Computed values

With harmonic transition-state theory on r²SCAN+rVV10//rev-vdW-DF2, we obtain for the reaction CuCl* → Cu* + Cl* on Al-terminated θ-CuAl2(001) precovered with 6.8 CH3 per nm² (1.46 nm² cell) (remark: the same calculation in rev-vdW-DF2 missed its lab check on clean surfaces' barriers; the surface itself rearranges; the layer rearranges into a higher form than its reference, and a lower one may exist; an adsorbed state may be short-lived; the saddle has no imaginary mode on a rigid slab) a log10(kf/s⁻¹) at 200 °C of 7.2, a log10(kf/s⁻¹) at 300 °C of 8.0 and a log10(kf/s⁻¹) at 400 °C of 8.6.

Calculations on SiFI_ads → SiI_ads + F_ads on silicon-terminated tetragonal WSi2(112) with harmonic transition-state theory on rev-vdW-DF2 (remark: this method missed its lab check on barriers) yield a log10(kf/s⁻¹) at 200 °C of 5.3, a log10(kf/s⁻¹) at 300 °C of 6.6, a log10(kf/s⁻¹) at 400 °C of 7.5 and a log10 of the reverse rate constant in s⁻¹ at 300 °C, per site at unit coverages of 3.9.

Calculations on the loss of one H atom from adsorbed CH3C to the Ru(10-15) surface, leaving CH2C* and H* with harmonic transition-state theory on optB88-vdW//rev-vdW-DF2 (remark: the same calculation in rev-vdW-DF2 missed its lab check on barriers) yield a log10(kf/s⁻¹) at 200 °C of 8.3, a log10(kf/s⁻¹) at 300 °C of 9.0, a log10(kf/s⁻¹) at 400 °C of 9.5 and a log10 of the reverse rate constant in s⁻¹ at 300 °C, per site at unit coverages of 4.9.

With harmonic transition-state theory on rev-vdW-DF2, we obtain for the loss of one H atom from adsorbed CH2C(C)O to the Mo(111) surface, leaving CHC(C)O* and H* (remark: this method missed its lab check on barriers) a log10(kf/s⁻¹) at 200 °C of 4.9, a log10(kf/s⁻¹) at 300 °C of 6.3, a log10(kf/s⁻¹) at 400 °C of 7.3 and a log10 of the reverse rate constant in s⁻¹ at 300 °C, per site at unit coverages of 4.0.

With harmonic transition-state theory on r²SCAN+rVV10//rev-vdW-DF2, we obtain for the reaction AlH3(N(CH3)3)* → AlH2(N(CH3)3)* + H* on Al/Ni-terminated NiAl(110) precovered with 1.8 (Cp) per nm² (1.64 nm² cell) (remark: the same calculation in rev-vdW-DF2 missed its lab check on clean surfaces' barriers; may be too fast, as any rise to the separated fragments isn't counted) a log10(kf/s⁻¹) at 200 °C of 11.0, a log10(kf/s⁻¹) at 300 °C of 11.4, a log10(kf/s⁻¹) at 400 °C of 11.7 and a log10 of the reactive sticking coefficient at 300 °C, neglecting site blocking by the layer of 0.0.

Calculations on the reaction Ti(CH3CH(CH3)O)2(NH)* → Ti(CH3CH(CH3)O)2* + NH* on N/Ti-terminated TiN(100) with harmonic transition-state theory on rev-vdW-DF2 (remark: this method missed its lab check on barriers) yield a log10(kf/s⁻¹) at 200 °C of -13.3, a log10(kf/s⁻¹) at 300 °C of -8.9, a log10(kf/s⁻¹) at 400 °C of -5.8 and a log10 of the reverse rate constant in s⁻¹ at 300 °C, per site at unit coverages of 6.6.

Calculations on F atom transfer from adsorbed PF2 to the Si-terminated NiSi2(111) surface, leaving PF* with harmonic transition-state theory on optB88-vdW//rev-vdW-DF2 (remark: the same calculation in rev-vdW-DF2 missed its lab check on barriers) yield a log10(kf/s⁻¹) at 200 °C of 5.1, a log10(kf/s⁻¹) at 300 °C of 6.4, a log10(kf/s⁻¹) at 400 °C of 7.3 and a log10 of the reverse rate constant in s⁻¹ at 300 °C, per site at unit coverages of -1.4.

With harmonic transition-state theory on rev-vdW-DF2, we obtain for O* + HCl* → Cl* + OH* on Cu(111) (remark: this method missed its lab check on barriers) a log10 of the forward rate constant in site⁻¹ s⁻¹ at 200 °C and unit coverages of 12.3, a log10 of the forward rate constant in site⁻¹ s⁻¹ at 300 °C and unit coverages of 12.3, a log10 of the forward rate constant in site⁻¹ s⁻¹ at 400 °C and unit coverages of 12.3 and a log10 of the reverse rate constant in s⁻¹ at 300 °C, per site at unit coverages of -0.1.

With harmonic transition-state theory on RPBE//rev-vdW-DF2, we obtain for the reaction AlHCl* → AlCl* + H* on W(110) (remark: no saddle, as the path falls straight to the products) a log10(kf/s⁻¹) at 200 °C of 12.2, a log10(kf/s⁻¹) at 300 °C of 12.2, a log10(kf/s⁻¹) at 400 °C of 12.3 and a log10 of the reverse rate constant in s⁻¹ at 300 °C, per site at unit coverages of 10.8.

Calculations on the surface dissociation step CN(ad) → C(ad) + N(ad) on Ti5Si3(0001), Si/Ti termination with harmonic transition-state theory on rev-vdW-DF2 (remark: this method missed its lab check on barriers; the program warned about an electronic state) yield a log10(kf/s⁻¹) at 200 °C of -3.1, a log10(kf/s⁻¹) at 300 °C of -0.2 and a log10(kf/s⁻¹) at 400 °C of 1.8.

Calculations on the reaction Ir(EtCp)(cod)* + H* → Ir(cod)* + EtCpH* on Si-terminated IrSi(011) (axes b < a < c) (EtCpH: 1-ethylcyclopentadiene, cod: 1,5-cyclooctadiene) with harmonic transition-state theory on optB88-vdW//rev-vdW-DF2 (remark: the same calculation in rev-vdW-DF2 missed its lab check on barriers; the path may rise further; the barrier may be far too high, as the path may not begin at the reactant's lowest pose; only an estimate, as no saddle converged) yield a log10 of the forward rate constant in site⁻¹ s⁻¹ at 200 °C and unit coverages of -8.7, a log10 of the forward rate constant in site⁻¹ s⁻¹ at 300 °C and unit coverages of -5.1, a log10 of the forward rate constant in site⁻¹ s⁻¹ at 400 °C and unit coverages of -2.5 and a log10 of the reverse rate constant in s⁻¹ at 300 °C, per site at unit coverages of -23.4.

Calculations on the reaction Al(N(CH3)2)* + H* → Al* + HN(CH3)2* on Al-terminated Al3Ta(110) with harmonic transition-state theory on rev-vdW-DF2 (remark: this method missed its lab check on barriers; a lower minimum lies just before the saddle) yield a log10 of the forward rate constant in site⁻¹ s⁻¹ at 200 °C and unit coverages of 3.9, a log10 of the forward rate constant in site⁻¹ s⁻¹ at 300 °C and unit coverages of 5.7 and a log10 of the forward rate constant in site⁻¹ s⁻¹ at 400 °C and unit coverages of 7.0.

Calculations on BH2N(C(CH3)(NCH3))(CH3)* → Me-amd* + BH2* on the Ni(111) surface (Me-amd: N,N'-dimethylacetamidinate) with harmonic transition-state theory on optB88-vdW//rev-vdW-DF2 (remark: the same calculation in rev-vdW-DF2 missed its lab check on barriers) yield a log10(kf/s⁻¹) at 200 °C of 5.0, a log10(kf/s⁻¹) at 300 °C of 6.5, a log10(kf/s⁻¹) at 400 °C of 7.5, a log10 of the reverse rate constant in s⁻¹ at 300 °C, per site at unit coverages of 10.0 and a log10 of the reactive sticking coefficient at 300 °C of 0.0.

Calculations on the reaction Al(CH3CH(CH2)CH3)2(N(CH3)2)* → Al(CH3CH(CH2)CH3)(N(CH3)2)* + CH3CH(CH2)CH3* on Al-terminated Al3Ti(110) with harmonic transition-state theory on RPBE//rev-vdW-DF2 yield a log10(kf/s⁻¹) at 200 °C of 10.7, a log10(kf/s⁻¹) at 300 °C of 11.0, a log10(kf/s⁻¹) at 400 °C of 11.2, a log10 of the reverse rate constant in s⁻¹ at 300 °C, per site at unit coverages of 5.4 and a log10 of the reactive sticking coefficient at 300 °C of -7.1.

With harmonic transition-state theory on rev-vdW-DF2, we obtain for the decomposition of adsorbed acetylacetonate to CH3C(O)CC(CH3)O* and H* over Ir(211) (acac: acetylacetonate) (remark: this method missed its lab check on barriers) a log10(kf/s⁻¹) at 200 °C of 8.3, a log10(kf/s⁻¹) at 300 °C of 9.2, a log10(kf/s⁻¹) at 400 °C of 9.8 and a log10 of the reverse rate constant in s⁻¹ at 300 °C, per site at unit coverages of 4.9.

With harmonic transition-state theory on optB88-vdW//rev-vdW-DF2, we obtain for the reaction cod* + O* → cyclo[CCH2CH2CHCHCH2CH2CH]* + OH* on Rh(211) (cod: 1,5-cyclooctadiene) (remark: the same calculation in rev-vdW-DF2 missed its lab check on barriers) a log10 of the forward rate constant in site⁻¹ s⁻¹ at 200 °C and unit coverages of 1.9, a log10 of the forward rate constant in site⁻¹ s⁻¹ at 300 °C and unit coverages of 3.8, a log10 of the forward rate constant in site⁻¹ s⁻¹ at 400 °C and unit coverages of 5.2 and a log10 of the reverse rate constant in s⁻¹ at 300 °C, per site at unit coverages of 1.7.

Calculations on TaNF3* dissociation into TaF3* and N* on the N-terminated ε-TaN(10-11) surface with harmonic transition-state theory on RPBE//rev-vdW-DF2 yield a log10(kf/s⁻¹) at 200 °C of -27.8, a log10(kf/s⁻¹) at 300 °C of -20.7, a log10(kf/s⁻¹) at 400 °C of -15.7 and a log10 of the reverse rate constant in s⁻¹ at 300 °C, per site at unit coverages of -13.9.

Calculations on the reaction SiH3OCH(CH2N(CH3)2)(CH3)* → dmap* + SiH3* on Ni/Si-terminated NiSi(010) (axes b < a < c) (dmap: 1-dimethylamino-2-propoxide) with harmonic transition-state theory on rev-vdW-DF2 (remark: this method missed its lab check on barriers; the saddle has no imaginary mode on a rigid slab; the barrier may be too low, as DFT didn't follow the whole path; it probably has a faster way to split) yield a log10(kf/s⁻¹) at 200 °C of 12.2, a log10(kf/s⁻¹) at 300 °C of 12.3, a log10(kf/s⁻¹) at 400 °C of 12.4 and a log10 of the reactive sticking coefficient at 300 °C of 0.0.

Calculations on the reaction C2* → 2 C* on Mo/N-terminated β-Mo2N(001) with harmonic transition-state theory on r²SCAN+rVV10//rev-vdW-DF2 (remark: the same calculation in rev-vdW-DF2 missed its lab check on barriers; the saddle has no imaginary mode on a rigid slab; a lower path, on which other bonds change too, may exist) yield a log10(kf/s⁻¹) at 200 °C of -7.6, a log10(kf/s⁻¹) at 300 °C of -4.0, a log10(kf/s⁻¹) at 400 °C of -1.5 and a log10 of the reverse rate constant in s⁻¹ at 300 °C, per site at unit coverages of -16.7.

Calculations on cyclo[CCCH2CHCHCHCHCH2]* + * → cyclo[CCCH2CHCHCHCHCH]* + H* on IrAl(110) (Al/Ir-terminated) with harmonic transition-state theory on RPBE//rev-vdW-DF2 yield a log10(kf/s⁻¹) at 200 °C of -3.2, a log10(kf/s⁻¹) at 300 °C of -0.3, a log10(kf/s⁻¹) at 400 °C of 1.8 and a log10 of the reverse rate constant in s⁻¹ at 300 °C, per site at unit coverages of -0.8.

With harmonic transition-state theory on rev-vdW-DF2, we obtain for the reaction SiClI2* → SiI2* + Cl* on Si-terminated Mo3Si(110) (remark: this method missed its lab check on barriers) a log10(kf/s⁻¹) at 200 °C of 6.0, a log10(kf/s⁻¹) at 300 °C of 7.2, a log10(kf/s⁻¹) at 400 °C of 8.0 and a log10 of the reverse rate constant in s⁻¹ at 300 °C, per site at unit coverages of 8.5.

Calculations on the dissociation of SiCl2N(CH3)2* into SiClN(CH3)2* and Cl* on the Si-terminated TiSi(210) surface (lattice parameters b < c < a) with harmonic transition-state theory on optB88-vdW//rev-vdW-DF2 (remark: the same calculation in rev-vdW-DF2 missed its lab check on barriers) yield a log10(kf/s⁻¹) at 200 °C of 12.6, a log10(kf/s⁻¹) at 300 °C of 12.6, a log10(kf/s⁻¹) at 400 °C of 12.6 and a log10 of the reverse rate constant in s⁻¹ at 300 °C, per site at unit coverages of 10.5.

Calculations on OSiO_ad → SiO_ad + O_ad on δ-Ni2Si (100) (Ni-terminated, axes b < a < c) with harmonic transition-state theory on rev-vdW-DF2 (remark: this method missed its lab check on barriers) yield a log10(kf/s⁻¹) at 200 °C of 6.2, a log10(kf/s⁻¹) at 300 °C of 7.4, a log10(kf/s⁻¹) at 400 °C of 8.2 and a log10 of the reverse rate constant in s⁻¹ at 300 °C, per site at unit coverages of 10.3.

With harmonic transition-state theory on r²SCAN+rVV10//rev-vdW-DF2, we obtain for the reaction CCCC* → 2 C2* on Al-terminated γ-TiAl(110) (remark: the same calculation in rev-vdW-DF2 missed its lab check on barriers; the slab's lower magnetic state isn't used) a log10(kf/s⁻¹) at 200 °C of 4.7, a log10(kf/s⁻¹) at 300 °C of 6.3, a log10(kf/s⁻¹) at 400 °C of 7.3 and a log10 of the reverse rate constant in s⁻¹ at 300 °C, per site at unit coverages of 6.7.

With harmonic transition-state theory on rev-vdW-DF2, we obtain for the reaction Ru(cyclo[CCHCHCHCH])* → Ru* + cyclo[CCHCHCHCH]* on Al-terminated RuAl(100) (remark: this method missed its lab check on barriers; DFT didn't follow the whole path) a log10(kf/s⁻¹) at 200 °C of -0.4, a log10(kf/s⁻¹) at 300 °C of 2.1, a log10(kf/s⁻¹) at 400 °C of 3.7 and a log10 of the reverse rate constant in s⁻¹ at 300 °C, per site at unit coverages of 8.8.

Calculations on SiFI2* dissociation to SiFI* + I* on the CoSi(100) surface exposing both Co and Si with harmonic transition-state theory on r²SCAN+rVV10//rev-vdW-DF2 (remark: the same calculation in rev-vdW-DF2 missed its lab check on barriers; the slab's lower magnetic state isn't used) yield a log10(kf/s⁻¹) at 200 °C of 9.9, a log10(kf/s⁻¹) at 300 °C of 10.4, a log10(kf/s⁻¹) at 400 °C of 10.7 and a log10 of the reverse rate constant in s⁻¹ at 300 °C, per site at unit coverages of 9.7.

With harmonic transition-state theory on r²SCAN+rVV10//rev-vdW-DF2, we obtain for the reaction H2* → 2 H* on Al/Sc-terminated Al3Sc(111) (remark: the same calculation in rev-vdW-DF2 missed its lab check on barriers; DFT didn't follow the whole path) a log10(kf/s⁻¹) at 200 °C of 8.6, a log10(kf/s⁻¹) at 300 °C of 9.2, a log10(kf/s⁻¹) at 400 °C of 9.6, a log10 of the reverse rate constant in s⁻¹ at 300 °C, per site at unit coverages of 3.5 and a log10 of the reactive sticking coefficient at 300 °C of -2.8.

With harmonic transition-state theory on optB88-vdW//rev-vdW-DF2, we obtain for Co(PF3)3(ads) → Co(PF3)2(ads) + PF3(ads) on mixed-terminated (Al/Co) CoAl(110) (remark: the same calculation in rev-vdW-DF2 missed its lab check on barriers; the program warned about an electronic state; the barrier may be far too high, as the path may not begin at the reactant's lowest pose; only an estimate, as no saddle converged) a log10(kf/s⁻¹) at 200 °C of 8.6, a log10(kf/s⁻¹) at 300 °C of 9.3, a log10(kf/s⁻¹) at 400 °C of 9.8 and a log10 of the reverse rate constant in s⁻¹ at 300 °C, per site at unit coverages of 3.7.

With harmonic transition-state theory on RPBE//rev-vdW-DF2, we obtain for SiH2Cl2* → SiH2Cl* + Cl* on the Sc/Si-terminated ScSi(010) surface (lattice constants c < a < b) (remark: it probably has a faster way to split; no saddle was found on the path) a log10(kf/s⁻¹) at 200 °C of 13.0, a log10(kf/s⁻¹) at 300 °C of 13.1, a log10(kf/s⁻¹) at 400 °C of 13.1 and a log10 of the reactive sticking coefficient at 300 °C of 0.0.

With harmonic transition-state theory on rev-vdW-DF2, we obtain for the reaction cyclo[CH2CH2CH2CHCH]* → cyclo[CH2CH2CHCHCH]* + H* on Si-terminated hexagonal MoSi2(10-11) (remark: this method missed its lab check on barriers; a much lower path may exist) a log10(kf/s⁻¹) at 200 °C of -1.3, a log10(kf/s⁻¹) at 300 °C of 1.3, a log10(kf/s⁻¹) at 400 °C of 3.2, a log10 of the reverse rate constant in s⁻¹ at 300 °C, per site at unit coverages of 5.4 and a log10 of the reactive sticking coefficient at 300 °C of -4.5.

Calculations on the Nb(CH3)* → Nb* + CH3* step on silicon-terminated NbSi2(10-12) with harmonic transition-state theory on RPBE//rev-vdW-DF2 (remark: the saddle has no imaginary mode on a rigid slab; an earlier saddle may be higher; the saddle is mainly another motion than the bond's breaking) yield a log10(kf/s⁻¹) at 200 °C of 4.2, a log10(kf/s⁻¹) at 300 °C of 5.5 and a log10(kf/s⁻¹) at 400 °C of 6.4.

Calculations on SiHI(ads) → SiH(ads) + I(ads) on C54-TiSi2(131) (Si/Ti termination, a < b < c) with harmonic transition-state theory on rev-vdW-DF2 (remark: this method missed its lab check on barriers) yield a log10(kf/s⁻¹) at 200 °C of 11.9, a log10(kf/s⁻¹) at 300 °C of 12.0, a log10(kf/s⁻¹) at 400 °C of 12.0 and a log10 of the reverse rate constant in s⁻¹ at 300 °C, per site at unit coverages of 7.5.